DFT results

When a surface In atom (bonded to 4 O, and to Cl of the adsorbate; 1.4 Å below the adsorbate-free surface's top heavy atom) beside intact adsorbed Si2Cl6 on a-InGaZnO4 (6.9 OH/nm²) (coverage 0.86 × 10¹⁴ cm⁻²) is calculated with HSE06 ΔSCF on r2SCAN+rVV10 geometries (remark: its lab check passed, but had no case like this; one small patch, and a learned potential made the glass; the surface is metastable, as it has a lower form; at best metastable, as a reacted form is lower; a bond of the surface opens), the core-level In 3d5/2 binding-energy shift (relative to the substrate's own line) is 1.18 eV.

When a surface In atom (bonded to 5 O, and to N of the adsorbate; 1.0 Å below the adsorbate-free surface's top heavy atom) beside the adsorbed product of the step O-H* + Hf(NEtMe)4 → O-Hf(NEtMe)3* + HNEtMe on surface-hydroxylated bixbyite-structured In2O3(111) bearing 3.4 bridge-bonded OH per nm² (coverage 0.56 × 10¹⁴ cm⁻²) is calculated with HSE06 ΔSCF on r2SCAN+rVV10 geometries (remark: its lab check passed, but had no case like this; the product may have lower forms), the core-level In 3d5/2 binding-energy shift (relative to the substrate's own line) is 0.00 eV.